Task: estimate the r²SCAN result for Mg6FeS6O2 (space group I4/mmm).
Answer: net spin moment 0.1 μ_B/atom

Task: estimate the r²SCAN result for FePdMn2N (space group P4/mmm).
Answer: net spin moment 2.1 μ_B/atom

Task: estimate the GGA-PBEsol result for Cr$_7$Ga$_3$ (space group C2/m, monoclinic) (uniaxially strained by +1.5% along [010]) (remark: doubtful).
Answer: net spin moment 0.3 μ_B/atom

Q: What does HSE give for NpAsSe (space group P4/nmm, tetragonal)?
A: The net spin moment is 1.3 μ_B/atom.

Task: estimate the HSEsol result for the Y-Ru-Al-Bi compound YRu3AlBi (space group P-6m2).
Answer: net spin moment 0.2 μ_B/atom

Q: What does GGA-PBEsol give for CuCoCl$_3$I (space group P1, triclinic)?
A: The net spin moment is 0.7 μ_B/atom.

Task: estimate the HSE result for Fe$_7$Co$_2$Al$_3$ (space group C2/m, monoclinic).
Answer: net spin moment 1.8 μ_B/atom

Task: estimate the LDA result for MoPtCo (space group P2$_1$/m, monoclinic).
Answer: net spin moment 0.1 μ_B/atom

Task: estimate the GGA-PBEsol result for tetragonal rutile VO$_2$ (uniaxially strained by +1.5% along [110]).
Answer: net spin moment 0.3 μ_B/atom

Q: What does r2SCAN+rVV10 give for Ti$_3$Si$_5$C$_8$ (space group P3m1, trigonal)?
A: The net spin moment is 0.0 μ_B/atom.

Q: What does r²SCAN give for PtPd3Ni4 (space group Cm) (spins ferromagnetic)?
A: The net spin moment is 0.6 μ_B/atom.

Q: What does r²SCAN give for CrAu5 (space group C2/m) (+2% uniaxial strain along [001])?
A: The net spin moment is 0.0 μ_B/atom.

Q: What does HSE give for SrMnAs (space group P4/nmm) (at 4.5 GPa) (remark: doubtful: it relaxed to a cell whose proportions differ from the given one's by over 8%)?
A: The net spin moment is 1.3 μ_B/atom.

Q: What does TM give for Cu$_3$FeS$_4$ (space group I$\bar{4}$2m, tetragonal)?
A: The net spin moment is 0.4 μ_B/atom.

Task: estimate the r²SCAN result for YUBi2 (space group P4/mmm).
Answer: net spin moment 0.7 μ_B/atom

Q: What does N12 give for La$_2$Rh$_4$CoBi$_3$ (space group P$\bar{4}$m2, tetragonal)?
A: The net spin moment is 0.2 μ_B/atom.